We ran ωB97M-V//r2SCAN+rVV10 with a CCSD(T) cluster correction on the etch step (*NH)2(*O)SiF + H(g) → (*NH)(*O)SiHF + *NH• (H• breaking the Si-N back bond, from the Si side; NH in place of two of the site's O neighbours) on α-cristobalite SiO2(101) with 4.9 single silanols per nm² (1.63 nm² cell) (remark: this method missed its lab check on barriers; semilocal DFT tends to lower or remove radicals' barriers; the product is barely a minimum) and found that its reverse barrier is 0.03 eV.

When the reaction In (second layer) + Si (top layer) → In (top layer) + Si (second layer) (direct exchange between the top two layers; the two bonded atoms swap places directly, with no adatom or vacancy to help) on clean strained Si(001)-(2×1), ε∥ = −1.5% (2.29 nm² cell) is calculated with r2SCAN+rVV10 (remark: not checked against measurements; its electronic state is in doubt; the surface rearranged as it relaxed), the reverse barrier is 1.57 eV.